Formula  Symmetry  Case  Theory  Remark  Result
gas-phase electron-impact dissociative ionization e + SiF₃(SH) → SiF₃⁺ + SH + 2e  -  -  r2SCAN-D4//ωB97X-D3(BJ)  not checked against measurements  reaction threshold energy from thermochemistry at 0 K 13.22 eV
Cr on Se's site in free-standing monolayer 2H-WSe2  -  -  dielectric-dependent range-separated hybrid r2SCAN  -  favored charge state with the Fermi energy at the gap centre 0.00 e; maximum stable defect charge q_max 1 e; lowest stable charge state -1 e
a-SiO₂ surface, OH coverage 4.1 nm⁻²  -  etch step (*O)SiF3 + H2O(g) → *OH + SiF3(OH)(g) (H2O breaking the last Si-O back bond; once the site has reacted with 2 HF), starting geometry around one Si atom: Si-F bonds of 1.56, 1.57 and 1.57 Å, Si-O bond of 1.60 Å, in a cell of 1.45 nm²  rev-vdW-DF2//r2SCAN+rVV10  r2SCAN+rVV10 missed its lab check on barriers; one patch of a glass that a learned potential made; one site of one small amorphous model; the surface is metastable, as it has a lower form  intrinsic barrier from the adsorbed state 1.05 eV; transition-state energy relative to the separated reactants 0.57 eV; reverse activation barrier relative to the adsorbed products 0.94 eV
surface reaction CH₂CHCH_ads → CHCHCH_ads + H_ads on HfN(100), Hf/N termination  -  -  rev-vdW-DF2  not checked against measurements; the program warned about an electronic state  Δ_rE for separately adsorbed species 0.25 eV
4H-SiC  P63mc  interstitial H next to interstitial N, 4H polytype, charge +1, spin 1/2, about Cs symmetry, nucleus: N with 1 C at 1.35 Å and 2 Si at 1.75 to 1.77 Å, part of the defect and with the most spin  HSE06  -  p-projected spin magnetization within the atom's PAW sphere 0.321 electrons
interstitial H in amorphous In-Ga-Zn oxide (In:Ga:Zn = 3:2:1)  -  mean over 4 sites with 2 In around the hydroxyl's O, Fermi level at the conduction band minimum, against ½H2  HSE06  a learned potential made the glass; not checked against measurements  defect formation energy, q = +1 -0.70 eV
surface reaction Ti(NH)I₄(ads) → Ti(HI)NI₃(ads) on TiN(100) with N/Ti termination  -  -  harmonic transition-state theory on rev-vdW-DF2  this method missed its lab check on barriers; a much lower path may exist; only an estimate, as no saddle converged  log10 k_fwd (s⁻¹) at 200 °C -29.9; log10 k_fwd (s⁻¹) at 300 °C -22.3; log10 k_fwd (s⁻¹) at 400 °C -17.0; log10 of the reverse rate constant in s⁻¹ at 300 °C -12.8
transfer of one hydrogen atom from SiH₂Cl₂* to the surface, leaving SiHCl₂*, on Co/Si-terminated CoSi(100) at an initial coverage of 20.5 Co* per nm²  -  periodic surface cell of 1.17 square nanometres  r2SCAN+rVV10//rev-vdW-DF2  the same calculation in rev-vdW-DF2 missed its lab check on clean surfaces' barriers; the energy of spin polarization is rev-vdW-DF2's; an adsorbed state may be short-lived; the saddle is mainly another motion than the bond's breaking; the slab's lower magnetic state isn't used; further bonds break past the saddle  E_TS − E(separately adsorbed products) 2.73 eV
the reaction chain-C6* → CCCCC* + C* on Si-terminated MnP-type RhSi(011) (axes b < a < c)  -  chain-C6: a chain of bare carbon atoms  optB88-vdW//rev-vdW-DF2  not checked against measurements  Δ_rE for separately adsorbed species 1.06 eV
antiparallel bilayer of H-WTe2 on H-MoTe2 in AbA AcA stacking  -  stacking sequence read from the bottom up, capital letters denote anions, lattice-matched by strain  HSE06-D3(BJ) on r2SCAN+rVV10 geometries  not checked against measurements; sensitive to the layer spacing, which this method didn't relax  ΔE_tot w.r.t. AbA BaB stacking 195.34 meV per unit cell
ordered Ga₀.₁₂₅Al₀.₈₇₅N  Cm  Cd dopant on an Al site (Cd(Al)), ordered alloy, Wyckoff position 2a, coordinated by 4 N at an average distance of 1.90 Å  r²SCAN  -  net atomic charge of Cd from Bader analysis, defect charge state -1 0.96 e
Pt2Si  I4/mmm  r2SCAN structure  HSE06  -  Sharvin conductance per unit area through the (001) plane 0.990 ×10¹⁵ S/m²; Sharvin conductance per unit area through the (100) plane 0.480 ×10¹⁵ S/m²; Sharvin conductance per unit area through the (110) plane 0.528 ×10¹⁵ S/m²; Sharvin conductance per unit area through the (101) plane 0.688 ×10¹⁵ S/m²; Sharvin conductance per unit area through the (111) plane 0.618 ×10¹⁵ S/m²
single Ge-for-Si substitution 3.5 Å beneath the terminating Ni layer of δ-Ni₂Si(100)  -  b < a < c setting  rev-vdW-DF2  -  z(Ge) − z(top atoms of clean surface) -3.48 angstrom; off-center displacement of Ge 0.05 angstrom; Ge–Ni nearest-neighbour distance 2.32 angstrom; AIM atomic charge q_Ge 0.21 e; maximum host-atom displacement Δr_max 0.11 angstrom
Ge(100)-(2×1):H with one H bonded to each Ge of every dimer  -  band of the rock of CH3 bonded to N (mixed with the rock of CH3 bonded to C; the lower in wavenumber of 2 such; 4 modes per cell) at the reacting site after the step Ge-H* + Hf(NEtMe)4 → Ge-Hf(NEtMe)3* + HNEtMe, slab model with a cell area of 1.3 nm²  rev-vdW-DF2  the product may have lower forms  intensity-weighted average harmonic wavenumber 1075 cm^-1
wurtzite AlN co-doped with Ga (16.7% of cation sites) and La (16.7% of cation sites)  -  σ = 0, single SQS configuration, Al₃₂Ga₈La₈N₄₈  r2SCAN+rVV10  -  average volume per cation 23.94 Å³; c/a lattice parameter ratio 1.602; average internal parameter u 0.3820
HfSiO₄  I4₁/amd  Ge dopant on a Hf site (Ge(Hf)), charge -1, spin 1/2, about C2v symmetry, nucleus: O with 1 Si at 1.63 Å, 1 Ge at 2.07 Å and 1 Hf at 2.23 Å, 2.07 Å from the atom with the most spin, mean of 2 alike  DD-PBE0 on HSE06 geometries  this charge is never the stable one; the sign means little, as η is near 1  ¹⁷O quadrupole coupling constant 4.06 MHz